Calculated properties

Crystal; Space group; Case; Functional; Result
ErPtCu4; F-43m; -; LDA; "density ρ 12.65 g/cm³; mean distance to the closest neighbouring atom 2.557 Å; cell length a 6.866 Å; avg. NN distance at the Er site (16 neighbors) 2.879 Å"
SnGeSeTe; Pm; shear strain of +1.8% between the [100] and [010] directions; GW (G0W0@PBEsol); calculated bandgap energy 0.69 eV